Calculations on the etch step (*O)2SiCl2 + HCl(g) → (*O)SiCl3 + *OH (HCl breaking the Si-O back bond; once the site has reacted with 1 HCl) on α-cristobalite SiO2(101) surface with a coverage of 4.9 Cl/nm² (simulation box with 1.63 nm² in-plane area) with HSE06-D3(BJ)//r2SCAN+rVV10 (remark: not checked against measurements) yield an adsorption energy E_ads before reaction (negative = exothermic) of -0.15 eV, an E_rxn (product minus isolated reactants) of 0.93 eV and an energy change on forming the product from the separated reactants at the most favourable site identified of -0.01 eV.

With HSE06-D3(BJ)//r2SCAN+rVV10 with a CCSD(T) cluster correction, we obtain for the etch step (*N)Si(OH)3 + H2O(g) → *NH + Si(OH)4(g) (H2O breaking the last Si-N back bond; once the site has reacted with 2 H2O) on amorphous Si3N4 with NH2 and NH surface densities of 4.3 and 4.3 nm⁻² (initial d(Si-O) = 1.62, 1.64, 1.64 Å and d(Si-N) = 1.75 Å at the reacting Si, 1.75 Å bond broken, cell area 1.16 nm²) (remark: not checked against measurements; one patch of a glass that a learned potential made; one site of one small amorphous model; the surface is metastable, as it has a lower form) an adsorption energy E_ads before reaction (negative = exothermic) of -0.56 eV.

Calculations on the reaction O-H* + TiF4 → O-TiF3* + HF (first ligand exchange) on hydroxylated anatase TiO2(001), OH_t density = 4.7 nm⁻² (t = terminal) (slab model with a 1.28 nm² lateral cell) with HSE06-D3(BJ)//r2SCAN+rVV10 (remark: not checked against measurements) yield an E_ads before reaction (negative = bound) of -1.05 eV, an energy of the separated products relative to the separated reactants of -0.40 eV, a ΔE_rxn from the separated reactants to the separated products, at the most favourable site found of -0.46 eV, a pre-desorption reaction energy, from separated reactants to adsorbed products of -0.75 eV and a desorption energy of the gaseous product of 0.35 eV.

Calculations on the etch step F2(g) → F (on a further Si and its neighbour Si) + F (on the site's own Si), with the surface's Si-Si parted (the first reaction of F2 near the Si-Si chain bond of (*Si)(*SiH)SiF2; once the site has reacted with 1 HF) on (110)-oriented silicon in which every top surface atom carries one H atom (simulation box with 1.25 nm² in-plane area) with r2SCAN+rVV10 (remark: not checked against measurements) yield an adsorption energy E_ads before reaction (negative = exothermic) of -0.12 eV and an E_rxn (product minus isolated reactants) of -6.27 eV.

With rev-vdW-DF2//r2SCAN+rVV10, we obtain for the etch step Br2(g) → Br (held as an anion, near the surface but with no covalent bond to it) + Br (on the site's own Ge and its neighbour Ge), with the surface's Ge-Ge (the named bond) parted (the first reaction of Br2 near the Ge-Ge chain bond of (*Ge)(*GeH)2GeBr) on Ge(110) with a full layer of H, one on each top Ge atom (periodic surface cell, 1.36 nm² in area) (remark: not checked against measurements) an E_ads before reaction (negative = bound) of -0.41 eV and an energy change from the separated reactants to the product of 0.19 eV.

Calculations on the etch step (*Si)SiCl3 + Cl(g) → *Si• + SiCl4(g) (Cl• breaking the last Si-Si back bond; once the site has reacted with 2 Cl2) on Si0.5Ge0.5(100)-(2×1) with one Cl per dimer atom (initial bond lengths of one Si at the site: Si–Cl 2.05, 2.06 and 2.06 Å, Si–Si 2.46 Å, 1.22 nm² surface cell) with RPBE//r2SCAN+rVV10 (remark: not checked against measurements; includes the strain of a crowded layer; one random arrangement of the alloy; without the halogen atom's spin-orbit coupling) yield an E_ads before reaction (negative = bound) of -0.17 eV, a ΔE (separated reactants → separated products) of -5.41 eV and an energy of the adsorbed product state with respect to the separated reactants of -5.20 eV.

Calculations on the reaction SiH4(g) → SiH3* + H* (dissociative adsorption; SiH3 goes to the As atom and H to the In atom) at two bonded surface atoms (bare In and bare As) on clean InAs(110) (1.57 nm² cell) with HSE06-D3(BJ)//r2SCAN+rVV10 (remark: not checked against measurements) yield an E_ads before reaction (negative = bound) of -0.43 eV, an energy change on going from the separated reactants to the product of 0.54 eV and a best-site reaction energy, separated reactants to product (best of the sites found) of -0.61 eV.

With RPBE//r2SCAN+rVV10, we obtain for the ligand transfer O* + BF3 → O-BF2* + F*, which hands F to a top Ga atom (originally bonded to 3 O) on bare β-Ga2O3(010) (1.37 nm² cell) (remark: not checked against measurements; the surface is metastable, as it has a lower form) an E_ads before reaction (negative = bound) of -1.26 eV and an energy change from the separated reactants to the product of -1.78 eV.

With HSE06-D3(BJ)//r2SCAN+rVV10, we obtain for the etch step (*C)3Si(OH) + H2O(g) → (*C)2Si(OH)2 + *CH (H2O breaking the Si-C back bond) on SiC (4H polytype, (0001) surface, each top Si singly H-terminated) (simulation box with 0.98 nm² in-plane area) (remark: not checked against measurements; on the hexagonally stacked one of this polytype's two terraces) an adsorption energy E_ads before reaction (negative = exothermic) of -0.36 eV and an E_rxn (product minus isolated reactants) of 1.43 eV.

Calculations on the reaction AlCH3(g) + H* → AlH(CH3)* (insertion in a surface bond) at a surface Al atom on H/AlN(0001) (75% H coverage of the top-layer atoms, lateral cell area 1.00 nm²) with ωB97M-V//r2SCAN+rVV10 (remark: not checked against measurements) yield an E_ads before reaction (negative = bound) of -2.95 eV and an energy change on going from the separated reactants to the product of -2.68 eV.

With HSE06-D3(BJ)//r2SCAN+rVV10, we obtain for the reaction Si2H6(g) + Cl* → SiH3* + SiH3Cl(g) (exchange with a surface group; the two bonds swap partners) at a surface Sn atom next to Ge on Ge(001)-2x1:Cl (slab model with a 2.56 nm² lateral cell) (remark: not checked against measurements) an E_ads before reaction (negative = bound) of -0.42 eV, an energy of the separated products relative to the separated reactants of -0.74 eV, a pre-desorption reaction energy, from separated reactants to adsorbed products of -0.89 eV and a desorption energy of the gaseous product of 0.15 eV.

With HSE06-D3(BJ)//r2SCAN+rVV10, we obtain for the reaction Sb(CH3)3(g) → Sb(CH3)2* + CH3* (dissociative adsorption) at two atoms of one trimer (bare As and bare As) on clean GaAs(111)B-2×2 (1.66 nm² cell) (remark: not checked against measurements) an E_ads before reaction (negative = bound) of -0.83 eV and a best-site reaction energy, separated reactants to product (best of the sites found) of -0.97 eV.